Calculated properties

Formula	Space group	System	Method	Remark	Result
monoclinic TlInSc₂O₄	Cm	-	HSE06	-	calculated band-gap energy 2.50 eV
monoclinic Sr₄Cu₂Al₃	C2/m	(110) surface plane, 15.5 Å thick	r2SCAN	-	specific surface energy 0.73 J m⁻²
Mn2Pt6Ni	Fmmm	(001) surface, 11.6 Å film	PET-OMat-S (machine-learned potential)	not the ground state	specific surface energy 1.94 J m⁻²
monoclinic TaTi₂Si₃	P2/m	(100) surface plane, 11.2 Å thick	r2SCAN	-	work function φ 3.45 eV
rhombohedral cadmium chloride (CdCl₂)	R-3m	sheet, 2L	LDA	-	electron effective mass m* 0.38 m₀
trigonal RuRh₃Co₂	P3m1	-	PBEsol	without LO-TO splitting	highest phonon wavenumber at q = 0 (without LO–TO splitting) 298 1/cm
triclinic CaTl₂Br₄	P-1	v(Tl)⁰, 35 atoms per supercell, pure elements as reference	PBEsol	-	formation enthalpy 2.18 eV
tetragonal NbNiAl₂	P4/mmm	-	PBEsol	-	density of states within about 0.2 eV of the Fermi energy 0.453 states/eV per atom; average Fermi velocity 4.276 10⁵ m/s; arithmetic mean of the Voigt and Reuss shear moduli 82.08 GPa; modulus of elasticity (Hill average) 210.9 GPa; elastic stiffness coefficient c11 270.8 GPa; elastic stiffness coefficient c12 98.15 GPa
TiFeSi	Pnma	(010) surface, 3.9 Å film	r2SCAN	-	density of states within about 0.2 eV of the Fermi energy 0.797 states/eV per atom
InAl3P2Sb2	P3m1	(11-20) surface, 6.3 Å film	r2SCAN	-	electron affinity 4.42 eV
monoclinic HfZrSSe₃	Cm	-	r2SCAN+D3(BJ)	-	harmonic mean of the directional hole effective masses 0.589 m₀
monoclinic Ag₂ZnSnSTe₃	Cm	Bi(Te) (site 2 of 2), 1 out of 12	PBEsol	doubtful	substitution energy 0.86 eV
tetragonal AgCu₂Al₂	P4/mbm	Al(Ag)⁰, 40-atom simulation cell	BLYP	-	density of states within about 0.4 eV of the Fermi energy 0.289 states/eV per atom
monoclinic BaSrCuO₃	C2/c	-	LDA	doubtful: it includes the strain energy of another functional's geometry	heat of formation -2.49 eV per atom
Y3Pd2	P4/mbm	(100) surface, 11.5 Å film	r2SCAN+D3(BJ)	-	specific surface energy 1.46 J m⁻²
monoclinic Sb₂AsSe₂	C2/m	-	HSEsol	-	calculated maximum bandgap in the neighbourhood of the Fermi energy 0.260 eV; calculated highest occupied to lowest unoccupied eigenvalue gap 0.260 eV
hexagonal Zr₆Al₂P	P-62m	-	LAK	-	density of states within about 0.4 eV of the Fermi energy 0.810 states/eV per atom
hexagonal CaMg₆Zn₆	P6/mmm	(10-11) surface plane, 12.6 Å thick	r2SCAN	doubtful	density of states within about 0.2 eV of the Fermi energy 0.326 states/eV per atom
Pd2Al	Pnma	Cd substituting for Al, 1 in 8	PBEsol	-	density of states within about 0.4 eV of the Fermi energy 0.361 states/eV per atom
orthorhombic PbClBr	Pnma	(001) surface plane, 13.7 Å thick	r2SCAN	-	electron affinity 3.57 eV
tetragonal V₃Ag₂	I4/mmm	(110) surface plane, 6.4 Å thick	HSE06	-	calculated band-gap energy 0.00 eV
TiTaAlC	P-6m2	-	PBEsol	-	density of states within about 0.4 eV of the Fermi energy 0.337 states/eV per atom
rhombohedral La₈SnBi₃Te₄	R-3m	v(La)⁰ (next to 3 Bi and 3 Te), 32 atoms per supercell, pure elements as reference	TM	doubtful: it includes the strain energy of another functional's geometry	formation enthalpy 3.01 eV
tetragonal Zr₃PdZn₂	P4/mmm	(110) surface plane, 9.4 Å thick	HSE06	-	calculated band-gap energy 0.00 eV
orthorhombic SrCuCo₂F₈	Cmmm	(010) surface plane, 7.2 Å thick	HISS	-	highest spin moment of any atom 2.728 μ_B
PtBr2I2	C2/m	S substituting for Br, 1 in 10	r2SCAN+D3(BJ)	-	lattice parameter a 8.286 Å; cell parameter along the b axis 9.088 Å; cell length c 3.962 Å; mean nearest-neighbor distance dNN of the dopant site 2.305 Å; atomic volume change ΔΩ/Ω0 -0.764 %
monoclinic RbAlS₂	C2	v(Rb)⁰, 32-atom simulation cell	HSE06	doubtful	total magnetic moment per cell 1 μ_B
PuBr3	Cmcm	sheet, 2 layers	LDA (VWN)	-	highest spin moment of any atom 4.924 μ_B
trigonal niobium monosulfide (NbS)	P3m1	-	WC	-	density of states within about 0.4 eV of the Fermi energy 0.577 states/eV per atom
orthorhombic MoCo₂Ni	Fmmm	-	mBEEF	-	V/N 11.2 Å^3/atom
orthorhombic GeSi₆C	Amm2	P(Si) (next to 1 C), 1 out of 24	r2SCAN	-	substitution energy 0.27 eV
monoclinic Nb₃Ni₅Sb₅	C2	Ni(Sb)⁰ (site 2 of 3), 26-atom simulation cell	HSE06	-	calculated highest occupied to lowest unoccupied eigenvalue gap 0.000 eV